The neutral Va$_\text{V}$ defect in orthorhombic FePtRuV in Pmmm, #47 (32-atom simulation cell) was studied in r²SCAN+rVV10 (remark: doubtful), where its DOS within ~0.4 eV of E$_F$ equals 0.792 states/eV per atom, its spin polarization near the Fermi level equals -38.35 %, its M$_{tot}$ per cell equals 23.33 Bohr magnetons and its largest local magnetic moment (spin contribution) equals 3.231 Bohr magnetons. tetragonal In$_6$MgZr in P4/mmm, #123 was studied in DFT-HSE06, where its DOS within ~0.4 eV of E$_F$ equals 0.388 states/eV per atom. Within WC, Ni substituting for Fe (4-fold site) in Fe3B2 in P4/mbm (1 in 24) is found to have a DOS within ~0.4 eV of E$_F$ of 0.748 states/eV per atom, a spin polarization near the Fermi level of -22.12 %, a M$_{tot}$ per cell of 44.27 Bohr magnetons and a largest local magnetic moment (spin contribution) of 2.169 Bohr magnetons. The neutral H$_\text{i}$ defect in tetragonal Mg$_2$Rh$_2$Sr in I4/mmm, #139 (25-atom simulation cell) was studied in DFT-HSE06, where its DOS within ~0.4 eV of E$_F$ equals 0.268 states/eV per atom. Within r²SCAN+D3(BJ)+SOC, the neutral Vac$_\text{Zr}$ defect in trigonal Pt$_2$Se$_4$Te$_2$Zr in P3m1, #156 (36-atom simulation cell) is found to have a DOS within ~0.4 eV of E$_F$ of 0.210 states/eV per atom. The Y$_\text{Hf}$ defect in hexagonal dihafnium sulfide (Hf$_2$S) in P6$_3$/mmc, #194 (1 in every 16 substituted) was studied in DFT-HSE06, where its DOS within ~0.4 eV of E$_F$ equals 0.267 states/eV per atom. The Ta$_\text{Ti}$ defect in tetragonal AlRh$_4$TiZn$_2$ in P4/mmm, #123 (1 in every 4 substituted) was studied in DFT-HSE06, where its DOS within ~0.4 eV of E$_F$ equals 0.165 states/eV per atom. rhombohedral AgCo$_4$MnSeTe$_7$ in R3m, #160 was studied in DFT-r2SCAN, where its DOS within ~0.4 eV of E$_F$ equals 0.293 states/eV per atom, its spin polarization near the Fermi level equals 22.04 %, its largest local magnetic moment (spin contribution) equals 4.003 Bohr magnetons and its formation energy referenced to the F-43m phases of AgCo$_4$MnSe$_8$ and AgCo$_4$MnTe$_8$ equals 12.31 meV atom⁻¹. Within HISS, the Ag$_\text{Rh}$ defect in monoclinic RhSi$_2$Y$_2$ in C2/m, #12 (1 in every 6 substituted) is found to have a DOS within ~0.4 eV of E$_F$ of 0.422 states/eV per atom. Within DFT-HSE06, the neutral Vac$_\text{Ca}$ defect in tetragonal AgCa$_2$Ni$_3$Sb$_4$ in P-4m2, #115 (30-atom simulation cell) is found to have a DOS within ~0.4 eV of E$_F$ of 0.412 states/eV per atom. Within HISS, neutral vanadium on the tin site in tetragonal SnV$_3$ in P4/mmm, #123 (32-atom simulation cell) is found to have a DOS within ~0.4 eV of E$_F$ of 0.542 states/eV per atom. The Ta$_\text{W}$ defect in tetragonal tungsten digermanide (WGe$_2$) in I4/mmm, #139 (1 in every 9 substituted) was studied in r²SCAN+D3(BJ)-ATM, where its DOS within ~0.4 eV of E$_F$ equals 0.251 states/eV per atom.